Relaxed structures from a DFT study of interstitial B at the C core of the basal 90° Shockley partial in SiC (P63mc)

They can include metastable forms and reference structures, such as a clean host or a free molecule. Learned potentials proposed many of the starting structures, and made any amorphous part.

The defect in the dipole's cell (BC448Si448, charge -1), relaxed in r2SCAN:
897
Lattice="19.5527 -20.1928 -1.5565 17.7566 20.1928 1.5522 0 0 12.3107" pbc="T T T"
C 8.883 -5.484 -0.05
Si 8.865 -2.36 -0.078
C 17.574 -17.964 -0.016
Si 19.367 -17.342 -0.012
C 19.453 -15.448 -0.013
Si 15.939 -14.792 -0.012
Si 21.244 -14.826 -0.014
C 15.97 -12.902 -0.012
C 21.283 -12.922 -0.015
Si 14.206 -12.269 -0.012
Si 19.513 -12.288 -0.013
Si 24.856 -12.317 -0.021
C 14.204 -10.396 -0.012
C 19.522 -10.396 -0.012
C 24.867 -10.403 -0.015
Si 12.428 -9.78 -0.012
Si 17.744 -9.764 -0.011
Si 23.086 -9.76 -0.013
Si 28.434 -9.767 -0.017
C 12.411 -7.906 -0.016
C 17.723 -7.872 -0.01
C 23.078 -7.848 -0.011
C 28.442 -7.836 -0.01
Si 8.882 -7.334 -0.029
Si 14.172 -7.275 -0.01
Si 19.492 -7.241 -0.01
Si 24.86 -7.202 -0.01
Si 30.234 -7.21 -0.018
C 14.134 -5.401 -0.006
C 19.442 -5.352 -0.009
C 24.832 -5.289 -0.004
C 30.258 -5.291 -0.021
Si 5.406 -4.809 -0.013
Si 10.632 -4.839 -0.018
Si 15.879 -4.745 -0.006
Si 21.206 -4.708 -0.01
Si 32.078 -4.692 -0.012
Si 26.62 -4.621 0.03
C 10.615 -2.992 -0.018
C 5.48 -2.927 -0.005
C 15.788 -2.856 0
C 21.096 -2.812 -0.013
C 32.158 -2.785 -0.017
Si 3.782 -2.238 0.014
Si 14.002 -2.246 0.006
Si 19.276 -2.198 -0.007
Si 24.647 -2.117 0.011
Si 30.372 -2.108 -0.03
C 13.834 -0.36 0.037
C 19.074 -0.313 -0.005
C 35.999 -0.305 -0.007
C 26.567 -2.686 0.09
C 4.043 -0.351 0.066
Si 5.954 0.218 0.105
Si 12.03 0.229 0.067
Si 27.173 0.539 0.369
C 8.039 -3.065 1.443
Si 9.353 0.2 1.381
Si 25.085 0.536 1.402
C 20.224 -17.98 1.529
C 22.118 -15.467 1.525
C 16.805 -15.43 1.525
Si 23.921 -14.857 1.518
Si 18.584 -14.808 1.525
C 13.327 -12.878 1.528
C 18.623 -12.911 1.525
C 23.954 -12.942 1.519
Si 16.857 -12.279 1.526
Si 22.18 -12.298 1.523
C 11.549 -10.404 1.528
C 16.86 -10.396 1.526
C 22.192 -10.396 1.526
C 27.541 -10.413 1.522
Si 9.773 -9.798 1.526
Si 15.085 -9.771 1.528
Si 20.41 -9.763 1.527
Si 25.762 -9.76 1.524
C 9.763 -7.934 1.517
C 15.064 -7.889 1.527
C 20.394 -7.863 1.529
C 25.763 -7.835 1.528
Si 11.525 -7.307 1.526
Si 16.826 -7.254 1.529
Si 22.17 -7.228 1.528
Si 27.549 -7.192 1.534
C 6.244 -5.466 1.526
C 11.502 -5.444 1.527
C 16.777 -5.37 1.531
C 22.123 -5.333 1.53
C 27.557 -5.271 1.546
Si 8.017 -4.89 1.487
Si 13.238 -4.775 1.529
Si 18.532 -4.726 1.531
Si 23.896 -4.678 1.532
Si 29.384 -4.659 1.532
C 2.876 -2.874 1.545
C 13.163 -2.886 1.538
C 18.424 -2.833 1.533
C 23.782 -2.783 1.534
C 29.453 -2.761 1.532
Si 11.38 -2.291 1.526
Si 16.622 -2.214 1.54
Si 21.947 -2.176 1.531
Si 33.111 -2.174 1.526
C 1.332 -0.319 1.548
C 21.705 -0.293 1.529
C 33.351 -0.281 1.499
Si 19.907 0.328 1.538
Si 35.152 0.336 1.521
Si 29.924 0.396 1.523
C 8.97 2.1 1.464
C 3.35 2.19 1.547
C 14.396 2.18 1.548
C 19.735 2.221 1.539
Si 10.757 2.746 1.521
Si 5.187 2.78 1.539
Si 16.163 2.822 1.543
Si 21.477 2.866 1.538
Si 31.857 2.896 1.543
C 5.25 4.688 1.533
C 10.694 4.654 1.53
C 16.076 4.713 1.54
C 21.403 4.751 1.544
C 31.921 4.783 1.542
Si 7.062 5.293 1.507
Si 12.473 5.31 1.537
Si 17.844 5.355 1.541
Si 28.428 5.463 1.548
C 7.079 7.222 1.526
C 12.447 7.223 1.539
C 17.802 7.251 1.542
C 23.122 7.285 1.548
C 28.428 7.327 1.543
Si 10.656 7.846 1.535
Si 16.015 7.868 1.542
Si 21.345 7.889 1.544
Si 26.653 7.923 1.549
C 10.659 9.767 1.54
C 16.008 9.763 1.543
C 21.33 9.765 1.543
C 26.645 9.783 1.541
Si 14.229 10.399 1.543
Si 19.559 10.397 1.544
Si 24.869 10.391 1.542
C 14.249 12.306 1.546
C 19.57 12.286 1.545
C 24.866 12.257 1.539
Si 16.038 12.928 1.546
Si 21.346 12.9 1.544
C 16.09 14.822 1.549
C 21.384 14.78 1.546
Si 6.358 -2.362 1.554
Si 27.662 -2.094 1.606
C 11.167 -0.408 1.595
C 16.422 -0.329 1.559
Si 3.146 0.297 1.561
Si 14.602 0.287 1.584
C 30.082 2.29 1.557
C 24.916 2.388 1.55
Si 26.666 2.994 1.601
C 26.668 4.85 1.573
Si 23.152 5.406 1.551
Si 17.887 15.448 1.55
C 17.994 17.343 1.556
Si 16.248 17.993 1.552
C 28.155 -0.239 1.737
C 6.728 -0.533 1.789
C 8.251 -0.541 2.616
C 8.876 -5.487 3.043
Si 8.789 -2.362 2.959
Si 24.689 -2.121 3.043
C 24.421 -0.237 2.999
C 30.815 -0.249 3.014
Si 22.566 0.36 3.046
Si 7.941 2.72 2.99
C 7.953 4.643 3.035
C 17.569 -17.964 3.063
Si 19.362 -17.341 3.065
C 19.45 -15.447 3.064
Si 15.95 -14.779 3.066
Si 21.241 -14.824 3.063
C 15.977 -12.894 3.066
C 21.282 -12.921 3.063
Si 14.209 -12.272 3.068
Si 19.512 -12.288 3.065
Si 24.855 -12.316 3.057
C 14.206 -10.399 3.067
C 19.521 -10.396 3.066
C 24.867 -10.402 3.063
Si 12.431 -9.785 3.065
Si 17.743 -9.765 3.066
Si 23.086 -9.759 3.065
Si 28.433 -9.766 3.064
C 12.416 -7.917 3.06
C 17.722 -7.873 3.067
C 23.078 -7.847 3.067
C 28.442 -7.835 3.073
Si 8.882 -7.339 3.057
Si 14.172 -7.276 3.064
Si 19.491 -7.242 3.068
Si 24.86 -7.203 3.067
Si 30.234 -7.21 3.075
C 14.133 -5.4 3.064
C 19.44 -5.353 3.069
C 24.835 -5.292 3.068
C 30.26 -5.292 3.083
Si 5.401 -4.821 3.075
Si 10.612 -4.823 3.056
Si 15.875 -4.743 3.069
Si 21.204 -4.709 3.069
Si 32.085 -4.699 3.073
Si 26.624 -4.624 3.075
C 5.474 -2.946 3.091
C 10.566 -2.934 3.063
C 15.776 -2.851 3.074
C 21.09 -2.817 3.069
C 32.177 -2.804 3.077
C 26.575 -2.69 3.078
Si 3.769 -2.25 3.086
Si 13.981 -2.243 3.081
Si 19.274 -2.199 3.072
Si 30.41 -2.112 3.069
C 3.951 -0.352 3.109
C 13.725 -0.362 3.136
C 19.065 -0.315 3.071
C 35.986 -0.303 3.071
Si 0.489 0.32 3.086
Si 17.267 0.312 3.083
Si 32.558 0.361 3.05
C 6.062 2.129 3.071
C 11.675 2.121 3.091
C 17.084 2.206 3.078
C 22.363 2.247 3.079
C 32.707 2.256 3.075
C 27.528 2.379 3.147
Si 2.484 2.828 3.087
Si 13.462 2.781 3.088
Si 18.835 2.845 3.076
Si 24.077 2.932 3.1
Si 34.482 2.872 3.074
Si 29.278 3.002 3.092
C 13.384 4.681 3.079
C 18.749 4.731 3.079
C 24.036 4.803 3.1
C 29.301 4.854 3.082
Si 9.76 5.272 3.064
Si 15.162 5.334 3.08
Si 20.507 5.375 3.081
Si 25.787 5.449 3.107
Si 31.071 5.44 3.081
C 9.76 7.204 3.074
C 15.126 7.238 3.081
C 20.467 7.263 3.083
C 25.773 7.315 3.092
Si 7.979 7.856 3.068
Si 13.335 7.856 3.08
Si 18.686 7.878 3.081
Si 23.997 7.908 3.086
Si 29.312 7.926 3.083
C 13.333 9.764 3.082
C 18.673 9.765 3.082
C 23.985 9.772 3.081
Si 11.553 10.414 3.08
Si 16.899 10.398 3.082
Si 22.211 10.391 3.082
C 11.567 12.34 3.084
C 16.916 12.296 3.084
C 22.212 12.267 3.083
Si 13.364 12.948 3.083
Si 18.697 12.917 3.085
Si 23.986 12.867 3.079
C 13.407 14.849 3.085
C 18.747 14.805 3.088
Si 20.534 15.427 3.087
Si 15.217 15.465 3.087
C 15.319 17.364 3.087
Si 18.902 17.978 3.094
Si 5.751 0.234 3.156
Si 11.841 0.22 3.181
Si 27.876 0.566 3.442
Si 8.297 0.206 4.359
C 8.043 -3.011 4.539
Si 29.968 0.542 4.471
C 8.786 2.08 4.522
C 20.22 -17.979 4.603
Si 22.03 -17.36 4.606
C 22.115 -15.464 4.601
C 16.803 -15.433 4.605
Si 23.918 -14.851 4.595
Si 18.584 -14.81 4.605
C 13.324 -12.886 4.607
C 18.623 -12.912 4.605
C 23.953 -12.939 4.596
Si 16.857 -12.279 4.606
Si 22.179 -12.297 4.601
C 11.551 -10.405 4.605
C 16.86 -10.395 4.606
C 22.192 -10.396 4.603
C 27.539 -10.413 4.6
Si 9.774 -9.803 4.604
Si 15.084 -9.769 4.605
Si 20.411 -9.762 4.605
Si 25.762 -9.759 4.602
C 9.766 -7.942 4.595
C 15.063 -7.886 4.604
C 20.396 -7.861 4.606
C 25.762 -7.833 4.607
Si 11.527 -7.314 4.594
Si 16.825 -7.253 4.606
Si 22.173 -7.225 4.606
Si 27.545 -7.183 4.612
C 6.251 -5.467 4.605
C 11.506 -5.453 4.587
C 16.775 -5.369 4.607
C 22.13 -5.327 4.607
C 27.535 -5.247 4.625
Si 8.015 -4.866 4.578
Si 13.246 -4.791 4.604
Si 18.53 -4.726 4.608
Si 23.908 -4.671 4.605
Si 29.338 -4.608 4.608
C 2.869 -2.87 4.622
C 13.181 -2.912 4.611
C 18.421 -2.834 4.61
C 23.817 -2.768 4.597
C 29.336 -2.632 4.604
Si 11.407 -2.36 4.628
Si 6.357 -2.302 4.627
Si 16.619 -2.215 4.613
Si 21.96 -2.174 4.6
Si 33.121 -2.175 4.607
C 1.331 -0.318 4.633
C 16.427 -0.329 4.619
C 21.71 -0.293 4.576
C 33.351 -0.282 4.605
Si 14.613 0.288 4.633
Si 19.912 0.329 4.596
Si 35.149 0.337 4.613
Si 25.126 0.387 4.599
C 3.355 2.189 4.63
C 14.414 2.182 4.618
C 19.733 2.221 4.613
C 24.963 2.286 4.632
C 30.141 2.393 4.62
Si 10.684 2.676 4.601
Si 5.195 2.782 4.625
Si 16.173 2.825 4.616
Si 21.472 2.867 4.615
Si 31.891 2.939 4.616
C 10.657 4.616 4.61
C 5.252 4.689 4.614
C 16.081 4.715 4.617
C 21.401 4.752 4.62
C 26.666 4.836 4.649
C 31.941 4.811 4.618
Si 7.062 5.293 4.591
Si 12.455 5.291 4.614
Si 17.847 5.357 4.618
Si 23.146 5.419 4.627
Si 28.429 5.452 4.631
C 7.08 7.222 4.605
C 12.438 7.213 4.617
C 17.804 7.252 4.62
C 23.119 7.293 4.625
C 28.428 7.32 4.624
Si 10.653 7.849 4.614
Si 16.017 7.869 4.619
Si 21.343 7.892 4.622
Si 26.654 7.92 4.628
C 10.658 9.769 4.618
C 16.008 9.764 4.62
C 21.328 9.766 4.622
C 26.646 9.779 4.619
Si 14.23 10.402 4.62
Si 19.557 10.396 4.622
Si 24.869 10.387 4.62
C 14.249 12.309 4.622
C 19.567 12.284 4.623
C 24.866 12.253 4.617
Si 16.038 12.929 4.623
Si 21.343 12.897 4.623
C 16.089 14.823 4.625
C 21.379 14.775 4.626
Si 17.885 15.449 4.626
C 17.99 17.347 4.631
Si 16.243 17.994 4.628
Si 27.383 -2.066 4.673
C 6.543 -0.405 4.713
Si 3.148 0.296 4.657
Si 26.672 2.976 4.675
C 11.025 -0.53 4.823
C 26.899 -0.233 4.798
C 9.482 -0.55 5.534
Si 8.965 -2.379 6.009
C 17.574 -17.965 6.14
Si 19.366 -17.343 6.145
C 19.453 -15.449 6.144
Si 15.939 -14.793 6.143
Si 21.243 -14.826 6.143
C 15.97 -12.903 6.143
C 21.284 -12.922 6.142
Si 14.207 -12.27 6.144
Si 19.513 -12.288 6.143
Si 24.854 -12.316 6.136
C 14.205 -10.398 6.144
C 19.522 -10.396 6.143
C 24.866 -10.402 6.141
Si 12.43 -9.783 6.144
Si 17.744 -9.764 6.144
Si 23.086 -9.759 6.143
Si 28.434 -9.767 6.14
C 12.412 -7.911 6.141
C 17.723 -7.872 6.144
C 23.078 -7.847 6.145
C 28.442 -7.835 6.146
Si 8.882 -7.343 6.132
Si 14.171 -7.276 6.144
Si 19.492 -7.241 6.145
Si 24.86 -7.202 6.146
Si 30.234 -7.21 6.138
C 8.886 -5.496 6.112
C 14.132 -5.401 6.147
C 19.442 -5.352 6.145
C 30.259 -5.291 6.134
Si 10.641 -4.878 6.143
Si 5.399 -4.816 6.14
Si 15.877 -4.745 6.147
Si 21.207 -4.708 6.144
Si 32.078 -4.692 6.143
C 5.463 -2.941 6.139
C 21.097 -2.812 6.141
C 32.158 -2.785 6.138
Si 19.279 -2.198 6.144
Si 30.372 -2.108 6.126
C 19.083 -0.312 6.143
C 24.243 -0.262 6.103
C 35.993 -0.304 6.145
C 30.637 -0.216 6.078
Si 22.5 0.351 6.127
Si 32.491 0.372 6.123
C 11.703 2.121 6.135
C 22.354 2.246 6.15
Si 7.949 2.722 6.1
Si 13.478 2.793 6.146
C 7.955 4.646 6.129
Si 9.76 5.277 6.145
Si 7.978 7.857 6.148
C 24.832 -5.289 6.151
Si 26.621 -4.621 6.185
C 10.651 -3.051 6.151
C 15.782 -2.855 6.152
C 26.567 -2.686 6.245
Si 3.768 -2.242 6.165
Si 13.993 -2.25 6.154
Si 24.648 -2.117 6.166
C 13.8 -0.362 6.172
C 3.992 -0.346 6.211
Si 11.991 0.226 6.213
Si 0.478 0.322 6.16
Si 17.275 0.313 6.151
C 6.08 2.144 6.179
C 17.086 2.206 6.155
C 32.695 2.258 6.154
C 27.517 2.356 6.226
Si 18.838 2.843 6.155
Si 24.071 2.936 6.154
Si 34.479 2.868 6.156
Si 29.27 2.95 6.175
C 13.39 4.688 6.152
C 18.75 4.731 6.157
C 24.033 4.805 6.159
C 29.295 4.823 6.169
Si 15.166 5.338 6.154
Si 20.508 5.374 6.16
Si 25.786 5.447 6.181
Si 31.065 5.429 6.159
C 9.76 7.208 6.151
C 15.128 7.24 6.157
C 20.468 7.263 6.161
C 25.773 7.313 6.169
Si 13.336 7.857 6.154
Si 18.687 7.879 6.16
Si 23.997 7.906 6.165
Si 29.312 7.926 6.16
C 13.335 9.763 6.157
C 18.673 9.764 6.16
C 23.985 9.771 6.161
Si 11.555 10.41 6.158
Si 16.898 10.398 6.16
Si 22.212 10.391 6.16
C 11.573 12.329 6.162
C 16.915 12.296 6.162
C 22.214 12.268 6.161
Si 13.367 12.945 6.163
Si 18.696 12.917 6.163
Si 23.99 12.866 6.158
C 13.413 14.845 6.167
C 18.744 14.806 6.165
Si 20.53 15.428 6.166
Si 15.219 15.464 6.165
C 15.325 17.362 6.167
Si 18.897 17.978 6.173
Si 5.849 0.243 6.264
Si 27.173 0.539 6.525
Si 9.388 0.215 7.356
Si 8.03 -4.844 7.634
C 8.073 -2.996 7.563
Si 25.085 0.536 7.558
C 8.986 2.111 7.566
C 20.224 -17.982 7.687
C 22.118 -15.468 7.684
C 16.805 -15.431 7.681
Si 23.921 -14.858 7.679
Si 18.584 -14.808 7.681
C 13.327 -12.878 7.683
C 18.623 -12.912 7.681
C 23.954 -12.943 7.677
Si 16.857 -12.279 7.681
Si 22.18 -12.299 7.68
C 11.55 -10.404 7.684
C 16.861 -10.396 7.682
C 22.192 -10.397 7.681
C 27.541 -10.414 7.678
Si 9.773 -9.799 7.684
Si 15.085 -9.772 7.683
Si 20.41 -9.763 7.682
Si 25.762 -9.76 7.68
C 9.765 -7.936 7.676
C 15.065 -7.89 7.681
C 20.394 -7.863 7.684
C 25.763 -7.836 7.684
Si 11.529 -7.314 7.686
Si 16.826 -7.255 7.683
Si 22.17 -7.228 7.684
Si 27.549 -7.192 7.689
C 6.255 -5.451 7.677
C 11.509 -5.456 7.69
C 16.779 -5.371 7.684
C 22.123 -5.333 7.685
C 27.557 -5.271 7.701
Si 13.242 -4.78 7.686
Si 18.533 -4.727 7.684
Si 23.896 -4.678 7.688
Si 29.384 -4.658 7.687
C 2.866 -2.876 7.695
C 13.175 -2.891 7.695
C 18.429 -2.834 7.684
C 23.783 -2.783 7.69
C 29.453 -2.76 7.688
Si 6.352 -2.361 7.671
Si 11.396 -2.307 7.685
Si 16.629 -2.216 7.687
Si 21.947 -2.176 7.686
Si 33.111 -2.174 7.682
C 11.161 -0.419 7.738
C 1.308 -0.319 7.699
C 16.443 -0.329 7.689
C 21.706 -0.293 7.683
C 33.351 -0.281 7.655
Si 3.108 0.3 7.711
Si 14.639 0.29 7.701
Si 19.909 0.328 7.691
Si 35.152 0.336 7.678
Si 29.924 0.395 7.679
C 3.338 2.193 7.701
C 14.408 2.183 7.691
C 19.736 2.221 7.694
C 30.083 2.29 7.713
C 24.915 2.388 7.706
Si 5.174 2.796 7.696
Si 10.769 2.756 7.665
Si 16.171 2.826 7.693
Si 21.477 2.866 7.693
Si 31.857 2.896 7.698
C 5.244 4.698 7.689
C 10.697 4.661 7.684
C 16.08 4.716 7.694
C 21.403 4.751 7.7
C 26.668 4.85 7.729
C 31.921 4.782 7.698
Si 7.057 5.299 7.669
Si 12.476 5.315 7.692
Si 17.847 5.357 7.696
Si 23.152 5.406 7.707
Si 28.429 5.463 7.703
C 7.078 7.225 7.684
C 12.448 7.226 7.694
C 17.803 7.252 7.698
C 23.122 7.284 7.704
C 28.428 7.327 7.699
Si 10.656 7.847 7.693
Si 16.017 7.869 7.697
Si 21.345 7.889 7.701
Si 26.653 7.921 7.706
C 10.659 9.768 7.697
C 16.008 9.764 7.699
C 21.33 9.766 7.7
C 26.645 9.78 7.698
Si 14.229 10.399 7.698
Si 19.558 10.396 7.7
Si 24.869 10.388 7.699
C 14.249 12.306 7.702
C 19.568 12.284 7.701
C 24.866 12.253 7.696
Si 16.037 12.927 7.702
Si 21.344 12.898 7.7
C 16.088 14.821 7.704
C 21.379 14.775 7.701
Si 17.884 15.448 7.705
C 17.988 17.343 7.709
Si 16.244 17.993 7.706
Si 27.662 -2.094 7.762
C 6.625 -0.515 7.82
Si 26.666 2.994 7.756
C 28.155 -0.239 7.892
C 8.081 -0.462 8.478
Si 8.81 -2.215 9.125
Si 7.951 2.69 9.132
C 17.569 -17.964 9.22
Si 19.363 -17.342 9.223
C 19.45 -15.448 9.221
Si 15.949 -14.779 9.221
Si 21.242 -14.826 9.22
C 15.977 -12.894 9.222
C 21.282 -12.922 9.219
Si 14.209 -12.271 9.223
Si 19.512 -12.289 9.22
Si 24.858 -12.321 9.213
C 14.207 -10.399 9.223
C 19.521 -10.396 9.221
C 24.869 -10.405 9.219
Si 12.432 -9.785 9.223
Si 17.743 -9.765 9.222
Si 23.087 -9.761 9.22
Si 28.434 -9.767 9.219
C 12.418 -7.916 9.221
C 17.722 -7.873 9.223
C 23.079 -7.848 9.222
C 28.442 -7.835 9.229
Si 8.881 -7.323 9.209
Si 14.175 -7.278 9.219
Si 19.491 -7.242 9.223
Si 24.861 -7.204 9.223
Si 30.234 -7.21 9.23
C 8.876 -5.467 9.189
C 14.14 -5.403 9.218
C 19.44 -5.353 9.224
C 24.835 -5.292 9.223
C 30.26 -5.292 9.239
Si 5.401 -4.814 9.222
Si 10.61 -4.806 9.207
Si 15.882 -4.745 9.223
Si 21.204 -4.71 9.224
Si 32.085 -4.699 9.229
Si 26.623 -4.624 9.23
C 5.472 -2.945 9.223
C 10.574 -2.923 9.211
C 15.794 -2.855 9.226
C 21.09 -2.817 9.224
C 32.177 -2.804 9.234
C 26.575 -2.69 9.233
Si 3.764 -2.25 9.231
Si 14.01 -2.242 9.226
Si 19.275 -2.2 9.226
Si 24.688 -2.121 9.198
Si 30.41 -2.113 9.225
C 3.909 -0.354 9.246
C 13.821 -0.356 9.232
C 19.066 -0.316 9.224
C 35.985 -0.303 9.23
C 24.419 -0.237 9.155
C 30.816 -0.249 9.17
Si 11.996 0.225 9.245
Si 0.488 0.319 9.248
Si 17.268 0.311 9.232
Si 22.564 0.36 9.203
Si 32.558 0.361 9.207
C 6.057 2.124 9.209
C 11.703 2.119 9.22
C 17.083 2.205 9.232
C 22.362 2.247 9.235
C 32.708 2.256 9.231
Si 2.484 2.826 9.247
Si 13.476 2.789 9.234
Si 18.835 2.844 9.231
Si 34.483 2.872 9.231
Si 29.278 3.002 9.248
C 7.957 4.628 9.184
C 13.392 4.686 9.231
C 18.749 4.731 9.234
C 29.301 4.854 9.238
Si 9.762 5.265 9.22
Si 15.167 5.337 9.235
Si 20.507 5.375 9.237
Si 31.071 5.44 9.237
C 9.76 7.201 9.23
C 15.128 7.24 9.236
C 20.467 7.263 9.239
C 25.773 7.314 9.248
Si 7.98 7.853 9.226
Si 13.336 7.857 9.236
Si 18.687 7.879 9.237
Si 23.997 7.908 9.243
Si 29.312 7.926 9.239
C 13.333 9.764 9.238
C 18.673 9.765 9.238
C 23.985 9.773 9.238
Si 11.553 10.414 9.236
Si 16.899 10.398 9.238
Si 22.213 10.394 9.238
C 11.567 12.34 9.24
C 16.916 12.295 9.24
C 22.217 12.272 9.238
Si 13.364 12.948 9.239
Si 18.696 12.917 9.24
Si 23.992 12.877 9.234
C 13.407 14.849 9.24
C 18.744 14.805 9.243
Si 20.53 15.425 9.241
Si 15.217 15.465 9.243
C 15.319 17.364 9.244
Si 18.894 17.977 9.248
Si 5.694 0.231 9.251
C 27.528 2.379 9.303
Si 24.076 2.931 9.256
C 24.036 4.803 9.256
Si 25.786 5.449 9.263
Si 27.876 0.566 9.597
Si 8.237 0.135 10.328
Si 29.968 0.542 10.627
C 9.766 -7.933 10.746
C 11.506 -5.435 10.744
Si 8.019 -4.832 10.719
C 8.041 -2.974 10.682
C 21.706 -0.294 10.733
C 8.803 2.046 10.659
Si 10.694 2.652 10.74
Si 7.07 5.274 10.747
C 20.225 -17.979 10.76
C 22.118 -15.467 10.757
C 16.803 -15.433 10.76
Si 23.923 -14.859 10.75
Si 18.583 -14.809 10.761
C 13.323 -12.885 10.762
C 18.622 -12.912 10.76
C 23.954 -12.944 10.751
Si 16.857 -12.278 10.761
Si 22.181 -12.3 10.756
C 11.55 -10.403 10.761
C 16.86 -10.395 10.762
C 22.193 -10.397 10.759
C 27.54 -10.416 10.754
Si 9.774 -9.796 10.758
Si 15.085 -9.769 10.761
Si 20.411 -9.763 10.76
Si 25.763 -9.76 10.757
C 15.064 -7.887 10.761
C 20.396 -7.861 10.761
C 25.762 -7.834 10.762
Si 11.526 -7.301 10.75
Si 16.826 -7.254 10.762
Si 22.173 -7.226 10.761
Si 27.545 -7.183 10.768
C 6.255 -5.452 10.757
C 16.777 -5.37 10.764
C 22.13 -5.327 10.762
C 27.535 -5.247 10.78
Si 13.256 -4.792 10.758
Si 18.532 -4.726 10.764
Si 23.907 -4.671 10.761
Si 29.338 -4.608 10.764
C 2.878 -2.869 10.779
C 13.213 -2.919 10.764
C 18.425 -2.834 10.766
C 23.816 -2.768 10.753
C 29.335 -2.632 10.76
Si 11.452 -2.361 10.759
Si 6.346 -2.3 10.756
Si 16.625 -2.217 10.77
Si 21.958 -2.174 10.756
Si 33.122 -2.175 10.764
Si 27.383 -2.066 10.828
C 11.387 -0.489 10.822
C 6.49 -0.421 10.77
C 1.34 -0.319 10.796
C 16.436 -0.331 10.775
C 33.352 -0.282 10.762
Si 3.164 0.291 10.82
Si 14.629 0.287 10.785
Si 19.905 0.327 10.754
Si 35.15 0.337 10.772
Si 25.125 0.387 10.754
C 3.363 2.183 10.787
C 14.412 2.181 10.773
C 19.73 2.22 10.769
C 24.963 2.286 10.787
C 30.141 2.393 10.776
Si 5.208 2.763 10.779
Si 16.172 2.824 10.773
Si 21.47 2.866 10.771
Si 31.891 2.939 10.772
Si 26.672 2.976 10.83
C 10.663 4.602 10.76
C 5.258 4.676 10.771
C 16.081 4.714 10.773
C 21.4 4.752 10.776
C 26.666 4.836 10.805
C 31.94 4.811 10.774
Si 12.457 5.286 10.768
Si 17.847 5.357 10.774
Si 23.145 5.419 10.783
Si 28.428 5.452 10.787
C 7.082 7.211 10.761
C 12.439 7.21 10.771
C 17.804 7.252 10.776
C 23.118 7.293 10.781
C 28.428 7.32 10.78
Si 10.654 7.845 10.769
Si 16.017 7.869 10.775
Si 21.343 7.893 10.778
Si 26.654 7.921 10.784
C 10.659 9.767 10.773
C 16.008 9.764 10.776
C 21.329 9.769 10.777
C 26.645 9.78 10.776
Si 14.23 10.402 10.776
Si 19.558 10.397 10.777
Si 24.87 10.393 10.776
C 14.249 12.309 10.778
C 19.568 12.285 10.778
C 24.867 12.261 10.772
Si 16.038 12.929 10.779
Si 21.344 12.9 10.777
C 16.089 14.823 10.781
C 21.38 14.776 10.779
Si 17.886 15.449 10.783
C 17.991 17.347 10.789
Si 16.244 17.993 10.785
B 9.894 -0.498 10.941
C 26.899 -0.233 10.953
C 8.962 -0.542 12.131
C 30.637 -0.216 12.233
C 24.241 -0.262 12.258
Si 0.489 0.321 12.321
Si 17.261 0.311 12.319
Si 22.499 0.35 12.283
Si 32.491 0.372 12.279
C 6.106 2.119 12.336
C 11.699 2.116 12.297
C 17.08 2.204 12.315
C 22.353 2.246 12.305
C 32.695 2.258 12.309
Si 7.969 2.675 12.253
Si 2.484 2.828 12.319
Si 13.472 2.789 12.305
Si 18.834 2.841 12.312
Si 24.071 2.936 12.309
Si 34.478 2.869 12.312
Si 29.27 2.95 12.33
C 7.965 4.622 12.285
C 13.39 4.685 12.308
C 18.749 4.729 12.313
C 24.033 4.805 12.314
C 29.295 4.823 12.324
Si 9.763 5.264 12.297
Si 15.165 5.336 12.31
Si 20.507 5.374 12.315
Si 25.786 5.447 12.336
Si 31.064 5.43 12.315
C 9.762 7.2 12.305
C 15.128 7.239 12.312
C 20.467 7.262 12.316
C 25.772 7.314 12.324
Si 7.98 7.852 12.301
Si 13.336 7.854 12.309
Si 18.686 7.878 12.315
Si 23.997 7.908 12.32
Si 29.311 7.928 12.316
C 13.335 9.762 12.312
C 18.673 9.765 12.316
C 23.985 9.774 12.315
Si 11.555 10.409 12.313
Si 16.899 10.398 12.316
Si 22.213 10.394 12.316
C 11.573 12.328 12.317
C 16.916 12.296 12.317
C 22.217 12.273 12.316
Si 13.367 12.945 12.319
Si 18.698 12.918 12.318
Si 23.992 12.877 12.312
C 13.413 14.845 12.322
C 18.747 14.807 12.32
Si 20.534 15.43 12.321
Si 15.22 15.464 12.321
C 15.326 17.362 12.325
Si 18.903 17.978 12.331
C 27.517 2.356 12.381
